[DFT-LDA] antiparallel bilayer of SnS2 on GaSe midway between AbbA BaC and AbbA CbA stacking, stacking listed bottom to top, anions in uppercase, layers strained to a common in-plane lattice constant (remark: not checked against measurements): stacking energy relative to AbbA BaC = 16.85 meV per unit cell, interlayer spacing d (between the facing atomic planes) = 3.077 angstrom, Δφ (electrostatic potential in vacuum, above minus below) = -113.3 mV
[r2SCAN+rVV10] antiparallel bilayer of PtSe2 on GaSe with its upper layer shifted 5/12 of the cell's long diagonal from AbbA AcB stacking, sites lettered from the bottom, anions in capitals, strained to a common lattice, AbbA BaC is at 1/3 (remark: not checked against measurements): stacking energy relative to AbbA BaC = 8.64 meV per unit cell, interlayer spacing d (between the facing atomic planes) = 3.285 angstrom, Δφ (electrostatic potential in vacuum, above minus below) = -118.7 mV
[r2SCAN+rVV10] antiparallel CdBr2/InSe heterobilayer with AbbA CbA stacking (CdBr2 on top), stacking listed bottom to top, anions in uppercase, layers strained to a common in-plane lattice constant (remark: not checked against measurements): stacking energy relative to AbbA BaC = 1.34 meV per unit cell, interlayer spacing d (between the facing atomic planes) = 3.165 angstrom, Δφ (electrostatic potential in vacuum, above minus below) = 77.4 mV, rigid-layer shear (C) mode frequency = 12.9 cm^-1, rigid-layer compressional mode frequency = 23.7 cm^-1, sheet density of electrons donated by the lower layer to the upper layer = -1.95 ×10¹² cm⁻²
[optB86b-vdW] antiparallel bilayer of CdI2-type PbCl2 on InSe midway between AbbA BaC and AbbA CbA stacking, stacking listed bottom to top, anions in uppercase, layers strained to a common in-plane lattice constant (remark: not checked against measurements; sensitive to the choice of valence shells): stacking energy relative to AbbA BaC = 18.34 meV per unit cell, interlayer spacing d (between the facing atomic planes) = 3.101 angstrom
[DFT-LDA] an antiparallel bilayer of SnSe2 on GaSe midway between AbbA BaC and AbbA CbA stacking, sites lettered from the bottom, anions in capitals, strained to a common lattice (remark: not checked against measurements): stacking energy relative to AbbA BaC = 13.41 meV per unit cell, interlayer spacing d (between the facing atomic planes) = 3.111 angstrom, Δφ (electrostatic potential in vacuum, above minus below) = -91.8 mV
[HSE06-D3(BJ) on r2SCAN+rVV10 geometries] monolayer PtS2 on monolayer GaS in antiparallel AbbA AcB stacking, stacking listed bottom to top, anions in uppercase, layers strained to a common in-plane lattice constant (remark: not checked against measurements; sensitive to the layer spacing, which this method didn't relax): stacking energy relative to AbbA BaC = 108.50 meV per unit cell
[optB86b-vdW] monolayer HfSe2 on monolayer GaSe in antiparallel AbbA AcB stacking, stacking listed bottom to top, anions in uppercase, layers strained to a common in-plane lattice constant (remark: not checked against measurements; sensitive to the choice of valence shells): stacking energy relative to AbbA BaC = 62.20 meV per unit cell, interlayer spacing d (between the facing atomic planes) = 3.737 angstrom
[r2SCAN+rVV10] antiparallel ZrSe2/GaSe heterobilayer with AbbA CbA stacking (ZrSe2 on top), stacking listed bottom to top, anions in uppercase, layers strained to a common in-plane lattice constant (remark: not checked against measurements): stacking energy relative to AbbA BaC = -15.55 meV per unit cell, interlayer spacing d (between the facing atomic planes) = 3.146 angstrom, Δφ (electrostatic potential in vacuum, above minus below) = -82.7 mV, rigid-layer shear (C) mode frequency = 15.7 cm^-1, rigid-layer compressional mode frequency = 28.0 cm^-1, sheet density of electrons donated by the lower layer to the upper layer = 1.77 ×10¹² cm⁻²
[r2SCAN+rVV10] antiparallel bilayer of CdI2-type CaCl2 on InSe in AbbA AcB stacking, stacking listed bottom to top, anions in uppercase, layers strained to a common in-plane lattice constant (remark: not checked against measurements): stacking energy relative to AbbA BaC = 72.20 meV per unit cell, interlayer spacing d (between the facing atomic planes) = 3.821 angstrom, Δφ (electrostatic potential in vacuum, above minus below) = 49.4 mV
[DFT-LDA] monolayer ZrS2 on monolayer GaSe in antiparallel AbbA AcB stacking, stacking listed bottom to top, anions in uppercase, layers strained to a common in-plane lattice constant (remark: not checked against measurements): stacking energy relative to AbbA BaC = 45.76 meV per unit cell, interlayer spacing d (between the facing atomic planes) = 3.535 angstrom, Δφ (electrostatic potential in vacuum, above minus below) = -225.0 mV
[HSE06-D3(BJ) on r2SCAN+rVV10 geometries] antiparallel bilayer of HfS2 on GaS midway between AbbA BaC and AbbA CbA stacking, stacking listed bottom to top, anions in uppercase, layers strained to a common in-plane lattice constant (remark: not checked against measurements; sensitive to the layer spacing, which this method didn't relax): stacking energy relative to AbbA BaC = 9.96 meV per unit cell